Calculated properties

With ωB97M-V//ωB97X-D3(BJ), we obtain for the gas-phase dissociative electron attachment e⁻ + SbH2(OSiMe3) → SbH(OSiMe3)⁻ + H (remark: not checked against measurements) a thermochemical reaction threshold ΔE(0 K) of 1.33 eV.
With CCSD(T)//ωB97X-D3(BJ), we obtain for the gas-phase ion-pair formation e⁻ + Zr(NH2)3(NMe2) → Zr(NH2)2(NMe2)⁺ + NH2⁻ + e⁻ (remark: not checked against measurements) a thermochemical reaction threshold ΔE(0 K) of 9.08 eV.
Calculations on the gas-phase dissociative electron attachment e⁻ + MgCp(tBu) → Mg(tBu)⁻ + Cp with ωB97M-V//ωB97X-D3(BJ) (remark: not checked against measurements) yield a thermochemical reaction threshold ΔE(0 K) of 2.59 eV.
With r²SCAN-D4//ωB97X-D3(BJ), we obtain for the gas-phase dissociative electron attachment e⁻ + GaCl2(iPr-amd) → GaCl(iPr-amd) + Cl⁻ (iPr-amd: N,N'-diisopropylacetamidinato) (remark: not checked against measurements) a thermochemical reaction threshold ΔE(0 K) of 0.92 eV.
With CCSD(T)//ωB97X-D3(BJ), we obtain for the gas-phase dissociative electron attachment e⁻ + Mo(NtBu)(NH2) → Mo(NtBu)⁻ + NH2 (remark: not checked against measurements) a thermochemical reaction threshold ΔE(0 K) of 3.16 eV.
Calculations on the gas-phase dissociative ionization e⁻ + Cu(nacnac)(C2H4) → Cu(C2H4)⁺ + nacnac + 2 e⁻ (nacnac: N,N'-dimethyl-2,4-pentanediiminato) with ωB97M-V//ωB97X-D3(BJ) (remark: not checked against measurements) yield a thermochemical reaction threshold ΔE(0 K) of 10.38 eV.
Calculations on the gas-phase ion-pair formation e⁻ + LaH(iPr)2 → LaH(iPr)⁺ + iPr⁻ + e⁻ with CCSD(T)//ωB97X-D3(BJ) (remark: not checked against measurements) yield a thermochemical reaction threshold ΔE(0 K) of 7.73 eV.
With B2GP-PLYP-D3(BJ)//ωB97X-D3(BJ), we obtain for the gas-phase ion-pair formation e⁻ + Co(CO)(NO)(PMe3) → Co(NO)(PMe3)⁻ + CO⁺ + e⁻ (remark: not checked against measurements; an electronic state is unsure; a structure keeps a stray imaginary mode) a thermochemical reaction threshold ΔE(0 K) of 15.80 eV.
Calculations on the gas-phase dissociative ionization e⁻ + Zr(tBu)(OMe)3 → Zr(tBu)(OMe)2 + OCH3⁺ (rearranged) + 2 e⁻ with B2GP-PLYP-D3(BJ)//ωB97X-D3(BJ) (remark: not checked against measurements) yield a thermochemical reaction threshold ΔE(0 K) of 12.35 eV.
With CCSD(T)//ωB97X-D3(BJ), we obtain for the gas-phase dissociative ionization e⁻ + BCl2(dmp) → BCl(dmp) + Cl⁺ + 2 e⁻ (dmp: 3-dimethylaminopropyl) (remark: not checked against measurements) a thermochemical reaction threshold ΔE(0 K) of 17.97 eV.
With CCSD(T)//ωB97X-D3(BJ), we obtain for the gas-phase dissociative electron attachment e⁻ + ZrF4(PH3) → ZrF4⁻ + PH3 (remark: not checked against measurements) a thermochemical reaction threshold ΔE(0 K) of -0.16 eV.
With ωB97M-V//ωB97X-D3(BJ), we obtain for the gas-phase dissociative ionization e⁻ + SbCl3(NHMe2) → SbCl2(NHMe2)⁺ + Cl + 2 e⁻ (remark: not checked against measurements) a thermochemical reaction threshold ΔE(0 K) of 9.59 eV.
Calculations on the gas-phase dissociative ionization e⁻ + Se(OH)(OtBu) → Se(OtBu)⁺ + OH + 2 e⁻ with B2GP-PLYP-D3(BJ)//ωB97X-D3(BJ) (remark: not checked against measurements) yield a thermochemical reaction threshold ΔE(0 K) of 10.90 eV.
With PBE0-D3(BJ)//ωB97X-D3(BJ), we obtain for the gas-phase dissociative electron attachment e⁻ + InCl2(iPr-amd) → InCl2⁻ + iPr-amd (iPr-amd: N,N'-diisopropylacetamidinato) (remark: not checked against measurements) a thermochemical reaction threshold ΔE(0 K) of 0.31 eV.
With PBE0-D3(BJ)//ωB97X-D3(BJ), we obtain for the gas-phase ion-pair formation e⁻ + GeCl(NMe2) → GeCl⁻ + NMe2⁺ (rearranged) + e⁻ (remark: not checked against measurements) a thermochemical reaction threshold ΔE(0 K) of 7.78 eV.
Calculations on dissociative attachment of an electron to an isolated LaCl₃(thf) molecule to give atomic chlorine and a LaCl₂(thf)⁻ anion made up of loosely bound fragments (thf: tetrahydrofuran) with ωB97M-V//ωB97X-D3(BJ) (remark: not checked against measurements) yield a thermochemical reaction threshold ΔE(0 K) of 5.25 eV.